First-principles data

| crystal | symmetry | case | theory | remark | result |
|---|---|---|---|---|---|
| unpassivated diamond (100) 2×1 with symmetric dimers | - | surface C atom (bonded to 3 C, and to Cl of the adsorbate; 0.1 Å above the adsorbate-free surface's top heavy atom) beside reacted BCl3 (split into BCl2 (on C) and Cl (on C)), surface coverage 0.99 nm⁻² | PBEsol ΔSCF on r²SCAN+rVV10 geometries | its lab check passed, but had no case like this; other products may be lower | E_B(C 1s) (adsorbate-free surface E_vac = 0, calibrated to one experimental line) 291.97 eV; XPS chemical shift of C 1s from the substrate component 0.91 eV |
| clean TiN(100) | - | Al atom (in CH3Al; bonded to C, and to N of the surface) of the adsorbed product of the step AlMe2* → AlMe* + Me* (earlier: AlMe3 monomer dissociates at its bond to Me), surface coverage 0.86 nm⁻² | PBEsol ΔSCF on r²SCAN+rVV10 geometries | not checked against measurements; the program warned about the relaxation's electronic state; the product may have lower forms | core-level Al 2p3/2 binding-energy shift (relative to Al bonded to 3 C in gaseous AlMe3, after adding the adsorbate-free surface's work function) -3.98 eV |
| β-Si3N4(0001) with 6.0 Si-H and 6.0 NH per nm² | - | etch step (*N)2(*NH)SiH + HCl(g) → (*N)(*NH)SiHCl + *NH (HCl breaking the Si-N back bond (to *N)), A_cell = 1.50 nm² | HSE06-D3(BJ)//r²SCAN+rVV10 with a CCSD(T) cluster correction | r2SCAN+rVV10 missed its lab check on barriers | forward barrier from the adsorbed state 1.34 eV; barrier height relative to the separated reactants 1.06 eV; E_a (reverse) 0.08 eV |
| Si | Fd-3m | W interstitial at the vacancy-type Frank partial, Burgers vector 1/3⟨111⟩, line along ⟨110⟩, fault plane (111), core structure: 5/7 ring, with every atom fourfold, one defect per 15.4 Å of line | r²SCAN | - | W nearest-neighbour distance at the dislocation core (q = 0) 2.31 Å; net atomic charge of W at the dislocation core from Löwdin population analysis, charge state 0 0.16 e; distance r from the core center, most stable site, charge state 0 0.8 Å; percentage excess in Voronoi volume, in the pristine core, at its preferred site in charge state 0 0.5 % |
| bare bixbyite In2O3(111) | - | O atom (bonded to H and C, and to In of the surface; donating an H bond to O) of intact adsorbed acetylacetone (enol), coverage 0.56 per nm² | r²SCAN+rVV10 | at best metastable, as a reacted form is lower | length of the O–H bond 1.03 Å; length of the O–C bond 1.46 Å; oxygen–indium bond distance to the surface 2.18 Å; H···acceptor distance of the hydrogen bond donated to O 1.48 Å; perpendicular height above the outermost heavy atom of the adsorbate-free substrate 1.0 Å |
| bare, unpassivated amorphous Al2O3 | - | W atom (in F5W; bonded to 5 F, and to 2 O of the surface) of reacted WF6 (split into F5W (on Al and O) and F (on Al)), surface coverage 0.90 nm⁻² | HSE06 ΔSCF on r²SCAN+rVV10 geometries | its lab check passed, but had no case like this; one small patch, and a learned potential made the glass; its calibration, in a metal, may not carry over; other products may be lower; less sure, as electrons probably drifted into a level that the hole pulls down; functionals disagree widely; less sure for a transition metal in a compound | E_B(W 4f7/2) (adsorbate-free surface E_vac = 0, calibrated to one experimental line) 43.89 eV |
| gas-phase reaction of Al(CH3CH(CH3)O)(CH3)(OH) with H2O to form Al(CH3CH(CH3)O)(OH)2 and CH4 | - | - | PW6B95-D3(BJ)//ωB97X-D3(BJ) | - | Δ_rH(298 K) -132.4 kJ/mol |
| vitreous Y2Si2O7 | - | one N2 molecule | r²SCAN+rVV10 | not checked against measurements; a learned potential made the glass | solution energy E_sol at the lowest-energy site (gas-phase reference, negative = bound, median over 5 simulation cells) 0.27 eV; incorporation energy with zero-point correction at the most stable site (from the free gas, negative if exothermic, median over 5 cells) 0.34 eV |